Within MACE-MPA-0 (machine-learned potential), LaRh2B2C in I4/mmm is found to have an E_form of -0.6 eV atom⁻¹.

tetragonal FePd3Al4 in P4/mmm was studied in HSE, where its E_form equals -0.7 eV atom⁻¹.

Within optPBE-vdW, tetragonal PdAuAgGa in I-4m2 is found to have an E_form of -0.2 eV atom⁻¹.

rhombohedral Cs4ZnAs2 in R-3m was studied in MACE-MPA-0+D3(BJ) (machine-learned potential), where its E_form equals -0.4 eV atom⁻¹.

Within r2SCAN+SOC, tetragonal BaPtZn2Sn in I4mm is found to have an E_form of -0.5 eV atom⁻¹.

Within GGA-PBEsol, stannite Cu2CdSnTe4 is found to have an E_form of -0.2 eV atom⁻¹.

Within HSE, MgZnGa6 in P4/mmm is found to have an E_form of 0.0 eV atom⁻¹.

Cs2HgI in Cmcm was studied in r2SCAN+SOC, where its E_form equals -1.1 eV atom⁻¹.

Within PET-MAD-S 1.6 (machine-learned potential), hexagonal HfNbN2 in P63/mmc is found to have an E_form of -1.6 eV atom⁻¹.

rhombohedral ZnSiN2 in R3m was studied in PBEsol+D3 (remark: doubtful: it includes the strain energy of another functional's geometry), where its E_form equals -0.6 eV atom⁻¹.

Within GGA-PBEsol, rhombohedral Zr3Mg2 in R-3m is found to have an E_form of 0.1 eV atom⁻¹.

tetragonal CdZnGe2Bi4 in I-4 was studied in optPBE-vdW, where its E_form equals 0.1 eV atom⁻¹.

Within SevenNet-l3i5 (machine-learned potential), tetragonal NiAgIn4 in P4/mmm is found to have an E_form of -0.1 eV atom⁻¹.

Within DFT-LDA, CsNaMg2P2 in P4mm is found to have an E_form of -0.7 eV atom⁻¹.

orthorhombic Al4GaP4As in Imm2 was studied in PET-OMat-S (machine-learned potential), where its E_form equals -0.6 eV atom⁻¹.

Within GGA-PBEsol, Li2PdGa in F-43m is found to have an E_form of -0.5 eV atom⁻¹.

tetragonal LaNaOS in P4/nmm was studied in SevenNet-l3i5 (machine-learned potential), where its E_form equals -2.3 eV atom⁻¹.

monoclinic Ta4Zr3TiSi4 in C2/m was studied in GGA-PBEsol, where its E_form equals -0.4 eV atom⁻¹.

Within PET-OMat-S+D3(BJ) (machine-learned potential), orthorhombic Ba4SeSH4 in Cmmm is found to have an E_form of -1.2 eV atom⁻¹.

Within GGA-PBEsol, trigonal BaV2PdO8 in P-3 is found to have an E_form of -2.1 eV atom⁻¹.

Within r²SCAN, MgMnSn in P4/nmm is found to have an E_form of -0.2 eV atom⁻¹.

monoclinic Zn3HgS2Se2 in C2 was studied in r2SCAN+D3(BJ), where its E_form equals -0.7 eV atom⁻¹.

trigonal Hf3ZrS8 in P-3m1 was studied in BEEF-vdW, where its E_form equals -1.6 eV atom⁻¹.

tetragonal B3N2P in I-4m2 was studied in rSCAN, where its E_form equals -0.6 eV atom⁻¹.